Computed values

Calculations on the tetragonal chromium tantalate(110) surface (I41md) (7.0 Å slab) with r²SCAN yield an ionisation energy of 6.83 eV.

Calculations on rhombohedral GeSi4C4Sn (R3m) with GFN1-xTB (tight binding) yield a bulk modulus B_0 of 150 GPa.